DFT results

AlCl adlayer on the Ru(0001) surface, 1.02 nm² cell / RPBE//rev-vdW-DF2 (remark: not checked against measurements; the surface itself rearranges) / mean adsorption energy per adsorbate (negative if bound) (12.8 per nm²) -1.89 eV